Task: estimate the MACE-MPA-0 (machine-learned potential) result for SnZn$_{2}$Se$_{4}$ in I-4, no. 82.
Answer: volume 26.8 Å³ per atom

Task: estimate the DFT-PBEsol result for CrKS$_{2}$O$_{8}$ in P-3, no. 147 (remark: doubtful).
Answer: mean electron effective mass 6.99 electron masses

Task: estimate the r2SCAN+SOC result for Sn$_{3}$Zn$_{5}$La$_{2}$ in P-4m2, no. 115.
Answer: formation energy -0.34 eV per atom

Task: estimate the PBEsol+D3(BJ) result for AgAlSTe in P1 (P1 order with 58% unlike pairs).
Answer: mean electron effective mass 0.18 electron masses

In the lab, GaSbO4 (rutile, P42/mnm) shows a density of 6.54 g/cm³.
Task: estimate the DFT-r2SCAN result for GaSbO$_{4}$ (gallium antimonate) in P2/c, no. 13.
Answer: density 6.673 g/cm³, mean distance to the nearest neighbour 1.959 Å, lattice constant a 4.550 Å, lattice constant b 5.558 Å, lattice constant c 5.029 Å and β of the conventional cell 90.69 °

Task: estimate the BEEF-vdW result for ordered PuIn$_{0.5}$Ga$_{0.5}$ in P4/mmm, no. 123.
Answer: net magnetic moment 0.00 μB per atom

Q: What does evGW0@r2SCAN give for ordered In$_{0.25}$Al$_{0.75}$As$_{0.25}$P$_{0.25}$Sb$_{0.5}$ in I2$_{1}$2$_{1}$2$_{1}$, no. 24 (on the lattice of InGa3AsPSb2)?
A: The calculated band gap is 1.64 eV.

Task: estimate the DFT-r2SCAN result for Al$_{2}$GaB$_{2}$As$_{5}$ in R3m, no. 160.
Answer: lattice constant a 3.769 Å, lattice constant c 46.70 Å, density 4.509 g/cm³ and mean distance to the nearest neighbour 2.239 Å

Task: estimate the DFT-r2SCAN result for Au$_{2}$Hf in I4/mmm, no. 139 (at 3 GPa).
Answer: lowest optical phonon at the zone centre (negative if imaginary) 98.93 cm⁻¹

Q: What does PBEsol+DMFT give for Ni$_{3}$Co$_{2}$ in C2/m, no. 12?
A: The calculated band gap is 0.00 eV.

Task: estimate the DFT-PBEsol result for Al$_{2}$In$_{6}$Ba in P4/mmm, no. 123 (remark: doubtful).
Answer: density of states within about 0.2 eV of the Fermi level 0.577 states/eV per atom

Task: estimate the DFT-PBEsol result for SnZnCuAgTe$_{4}$ in Ama2, no. 40.
Answer: density of states within about 0.4 eV of the Fermi level 0.283 states/eV per atom and energy relative to the I-4 order 21.61 meV/atom

Task: estimate the DFT-PBEsol result for AgCoCaSi$_{2}$ in I-4m2, no. 119 (on the lattice of CaCoCuSi2).
Answer: elastic constant C13 132.8 GPa, elastic constant C33 252.5 GPa, elastic constant C44 76.13 GPa, largest spin moment on one atom 0.329 μB, Poisson's ratio (Hill average) 0.328 and longitudinal speed of sound in a polycrystal 6.378 km/s

Task: estimate the AM05 result for Nb2WVSe8 in Cmmm (remark: doubtful: it includes the strain energy of another functional's geometry).
Answer: formation energy -0.44 eV per atom

Task: estimate the DFT-PBEsol result for Nb5B6 in Cmmm (-2.4% biaxial strain in the (100) plane, other dimensions held).
Answer: density of states within about 0.4 eV of the Fermi level 0.257 states/eV per atom, energy relative to the unstrained cell 28.62 meV/atom and mean in-plane stress, positive in tension -18.91 GPa

Task: estimate the r2SCAN+rVV10 result for Nb$_{9}$AsO$_{25}$ in P4/n, no. 85 (+3% uniaxial strain along [110]).
Answer: volume 13.6 Å³ per atom

Task: estimate the GAM result for In3Al4AsBi6 in R3m (-0.8% uniaxial strain along [0001]).
Answer: energy relative to the unstrained cell 0.463 meV/atom and uniaxial stress, positive in tension -0.458 GPa

Task: estimate the TASK result for AgAu$_{5}$P in P4/mmm, no. 123.
Answer: density of states within about 0.2 eV of the Fermi level 0.287 states/eV per atom

Task: estimate the DD-r2SCANH result for CsCaSbCl6 in P312 (+1% biaxial strain in the (0001) plane, other dimensions held).
Answer: calculated band gap 6.01 eV

Q: What does DFT (LDA) give for Sn$_{4}$CuAuNi$_{2}$ in P-3m1, no. 164?
A: The density of states within about 0.4 eV of the Fermi level is 0.423 states/eV per atom.

Q: What does DFT-HSE06 give for Au$_{2}$Cr in Pnma, no. 62?
A: The volume is 17.2 Å³ per atom.

Task: estimate the MS0 result for BiPbIn$_{3}$ in P2$_{1}$/m, no. 11 (remark: doubtful).
Answer: density of states within about 0.2 eV of the Fermi level 0.383 states/eV per atom

Task: estimate the HSEsol result for IrRu$_{3}$Zr$_{2}$Si$_{2}$Ge in Amm2, no. 38.
Answer: volume 14.8 Å³ per atom

Task: estimate the DFT-r2SCAN result for ordered Pd$_{4}$Te$_{0.5}$S$_{0.5}$ in P-4, no. 81 (+4.5% shear strain between [110] and [001]).
Answer: density of states within about 0.2 eV of the Fermi level 0.462 states/eV per atom, energy relative to the unstrained cell 3.925 meV/atom and shear stress 1.670 GPa

Q: What does DFT (LDA) give for Mo$_{7}$W$_{5}$ in P2/m, no. 10 (+2% biaxial strain in the (001) plane, other dimensions held) (remark: doubtful)?
A: The density of states within about 0.4 eV of the Fermi level is 0.596 states/eV per atom.

Task: estimate the rVV10 result for PSnF$_{7}$ in P-1, no. 2.
Answer: lowest optical phonon at the zone centre (negative if imaginary) -38.21 cm⁻¹

Task: estimate the SevenNet-l3i5 (machine-learned potential) result for Ga2Ti2O7 in C2/m.
Answer: volume 12.4 Å³ per atom

Q: What does DFT-PBEsol give for Ti2Ir2Co2CdGa in P-4m2 (on the lattice of Ti2Ir2Co2ZnGa)?
A: The transverse speed of sound in a polycrystal is 1.986 km/s and the elastic Debye temperature is 284.6 K.

Task: estimate the DFT-r2SCAN result for SrAg2Te2 in P-3m1.
Answer: mean electron effective mass 0.14 electron masses

Task: estimate the DFT-HSE06 result for InAu$_{2}$AsSe$_{4}$ in I-4, no. 82 (on the lattice of Au2GaAsSe4).
Answer: calculated band gap 0.86 eV

Q: What does DFT-r2SCAN give for gamma-zirconium monohydride in P4$_{2}$/mmc, no. 131 (+1.6% biaxial strain in the (001) plane)?
A: The density of states within about 0.2 eV of the Fermi level is 0.456 states/eV per atom, the energy relative to the unstrained cell is 3.582 meV/atom and the mean in-plane stress, positive in tension is 2.737 GPa.

Task: estimate the EAM (force field) result for NiPdPt$_{2}$Fe$_{2}$ in P4mm, no. 99.
Answer: elastic constant C44 87.39 GPa, Poisson's ratio (Hill average) 0.369, longitudinal speed of sound in a polycrystal 4.292 km/s, transverse speed of sound in a polycrystal 1.957 km/s and elastic Debye temperature 280.0 K